Simulation summary

Compound	Case	Functional	Remark	Result
glassy In2O3	In atom (bonded to 6 O at 2.06 to 2.40 Å), undefected host, quenched structure no. 2	LAK on r2SCAN geometries	such values missed their lab check, which had only other elements; a learned potential made the glass	¹¹⁵In nuclear quadrupole coupling constant (C_Q) -97 MHz
a-In–Ga–Zn–O with cation ratio In:Ga:Zn = 4:1:1	In atom (bonded to 6 O; 2.48 Å from the defect) at interstitial H (charge -1; as H on metal; nearest metals Zn at 1.7 Å, In at 2.3 Å, In at 2.4 Å, In at 2.5 Å and In at 3.0 Å)	HSE06 on r2SCAN geometries	such values missed their lab check, which had only other elements; a learned potential made the glass; usually not the lowest form at this charge; includes a lasting rearrangement of the glass	¹¹⁵In nuclear quadrupole coupling constant (C_Q) 205 MHz
a-In–Ga–Zn–O with cation ratio In:Ga:Zn = 2:1:1	In atom (with a share of the trapped electrons; neighbours O at 2.16, 2.18, 2.19, 2.23 and 2.65 Å; nearest metal In at 2.83 Å; 5.0 Å from the defect) at interstitial H (charge -1; as a hydroxyl; nearest metals Zn at 2.3 Å, In at 2.6 Å, In at 2.7 Å, In at 3.0 Å and In at 3.0 Å)	HSE06 on r2SCAN geometries	such values missed their lab check, which had only other elements; a learned potential made the glass; it may ionize in a larger cell; metals trap two of the electrons, and in HSE06 such forms are almost never as stable as charge +1; the sign means little, as η is near 1	¹¹⁵In nuclear quadrupole coupling constant (C_Q) 229 MHz; asymmetry η_Q of the quadrupole coupling tensor 0.92
a-In–Ga–Zn–O with cation ratio In:Ga:Zn = 3:1:1	In atom (bonded to 6 O; 3.96 Å from the defect) at interstitial H (charge -1; as H on metal; nearest metals Zn at 1.7 Å, In at 1.9 Å, Zn at 2.5 Å, Ga at 3.0 Å and In at 3.1 Å)	r²SCAN	such values missed their lab check, which had only other elements; a learned potential made the glass; usually not the lowest form at this charge	¹¹⁵In nuclear quadrupole coupling constant (C_Q) -179 MHz; asymmetry η_Q of the quadrupole coupling tensor 0.16
a-In–Ga–Zn–O with cation ratio In:Ga:Zn = 3:2:1	In atom (bonded to 5 O; 2.59 Å from the defect) at interstitial H (charge +1; as a hydroxyl; nearest metals In at 2.4 Å, In at 2.6 Å, Ga at 2.6 Å, Ga at 2.6 Å and Zn at 2.7 Å)	LAK on r2SCAN geometries	such values missed their lab check, which had only other elements; a learned potential made the glass	¹¹⁵In nuclear quadrupole coupling constant (C_Q) -211 MHz
underdense amorphous InGaZnO4 of density 4.75 g/cm³	In atom (bonded to 5 O; 3.91 Å from the defect) at an O vacancy holding one H (charge +1; as H on metal; the missing O was bonded to 2 In and 1 Ga; nearest metals Ga at 1.9 Å, In at 2.1 Å, In at 2.5 Å, Ga at 3.3 Å and In at 3.7 Å)	HSE06 on r2SCAN geometries	such values missed their lab check, which had only other elements; a learned potential made the glass; the sign means little, as η is near 1	¹¹⁵In nuclear quadrupole coupling constant (C_Q) -245 MHz
a-In–Ga–Zn–O with cation ratio In:Ga:Zn = 5:1:3	In atom (bonded to 5 O at 2.05 to 2.27 Å), undefected host, quenched structure no. 1	HSE06 on r2SCAN geometries	such values missed their lab check, which had only other elements; a learned potential made the glass	¹¹⁵In nuclear quadrupole coupling constant (C_Q) -350 MHz
amorphous In-Ga oxide (In:Ga = 3:1)	In atom (bonded to 5 O; 3.92 Å from the defect) at an O vacancy holding one H (charge +1; as H on metal; the missing O was bonded to 1 In and 2 Ga; nearest metals Ga at 1.7 Å, In at 2.2 Å, Ga at 2.4 Å, Ga at 2.7 Å and Ga at 3.5 Å)	LAK on r2SCAN geometries	such values missed their lab check, which had only other elements; a learned potential made the glass	¹¹⁵In nuclear quadrupole coupling constant (C_Q) 254 MHz
a-In–Ga–Zn–O with cation ratio In:Ga:Zn = 10:1:1	In atom (bonded to 5 O at 2.04 to 2.22 Å), undefected host, quenched structure no. 4	LAK on r2SCAN geometries	such values missed their lab check, which had only other elements; a learned potential made the glass; the sign means little, as η is near 1	¹¹⁵In nuclear quadrupole coupling constant (C_Q) 141 MHz
a-In–Ga–Zn–O with cation ratio In:Ga:Zn = 4:2:3	In atom (with a share of the trapped electrons; neighbours O at 2.13, 2.13, 2.22 and 2.31 Å; nearest metal Ga at 2.57 Å; 3.84 Å from the defect) at interstitial H (charge -1; as a hydroxyl; nearest metals Zn at 2.4 Å, Zn at 2.6 Å, Ga at 2.7 Å, In at 2.8 Å and In at 2.8 Å)	LAK on r2SCAN geometries	such values missed their lab check, which had only other elements; a learned potential made the glass; metals trap two of the electrons, and in HSE06 such forms are almost never as stable as charge +1	¹¹⁵In nuclear quadrupole coupling constant (C_Q) -400 MHz; asymmetry η_Q of the quadrupole coupling tensor 0.85
amorphous In-Ga-Zn oxide (In:Ga:Zn = 2:2:1)	In atom (bonded to 5 O; to 6 O without the defect; 2.55 Å from the defect) at interstitial H (charge -1; as a hydroxyl; nearest metals Ga at 2.4 Å, In at 2.6 Å, In at 2.6 Å, In at 2.6 Å and In at 2.9 Å)	r²SCAN	such values missed their lab check, which had only other elements; a learned potential made the glass; it may ionize in a larger cell; metals trap two of the electrons, and in HSE06 such forms are almost never as stable as charge +1	¹¹⁵In nuclear quadrupole coupling constant (C_Q) 141 MHz; asymmetry η_Q of the quadrupole coupling tensor 0.27
a-In–Ga–Zn–O with cation ratio In:Ga:Zn = 2:1:2	In atom (bonded to 5 O; 3.83 Å from the defect) at interstitial H (charge +1; as a hydroxyl; nearest metals In at 2.5 Å, In at 2.7 Å, In at 2.8 Å, Zn at 2.8 Å and In at 2.9 Å)	r²SCAN	such values missed their lab check, which had only other elements; a learned potential made the glass; includes a lasting rearrangement of the glass	¹¹⁵In nuclear quadrupole coupling constant (C_Q) -77 MHz; asymmetry η_Q of the quadrupole coupling tensor 0.77
a-In–Ga–Zn–O with cation ratio In:Ga:Zn = 3:1:2	In atom (bonded to 6 O; 3.31 Å from the defect) at interstitial H (charge -1; as a hydroxyl; nearest metals Zn at 2.4 Å, Zn at 2.4 Å, Zn at 2.5 Å, In at 2.8 Å and In at 2.9 Å)	LAK on r2SCAN geometries	such values missed their lab check, which had only other elements; a learned potential made the glass; metals trap two of the electrons, and in HSE06 such forms are almost never as stable as charge +1	¹¹⁵In nuclear quadrupole coupling constant (C_Q) 129 MHz
amorphous In-Ga-Zn oxide (In:Ga:Zn = 2:1:3)	In atom (bonded to 5 O; 3.42 Å from the defect) at an O vacancy holding one H (charge -1; as H on metal; the missing O was bonded to 1 In, 1 Ga and 2 Zn; nearest metals In at 1.9 Å, Ga at 1.9 Å, Zn at 2.4 Å, Zn at 2.4 Å and Zn at 3.4 Å)	LAK on r2SCAN geometries	such values missed their lab check, which had only other elements; a learned potential made the glass; it may ionize in a larger cell; metals trap two of the electrons, and in HSE06 such forms are almost never as stable as charge +1	¹¹⁵In nuclear quadrupole coupling constant (C_Q) 253 MHz
amorphous indium zinc oxide with an atomic In:Zn ratio of 5:1	In atom (bonded to 6 O at 2.04 to 2.39 Å), undefected host, quenched structure no. 1	HSE06 on r2SCAN geometries	such values missed their lab check, which had only other elements; a learned potential made the glass; the sign means little, as η is near 1	¹¹⁵In nuclear quadrupole coupling constant (C_Q) -239 MHz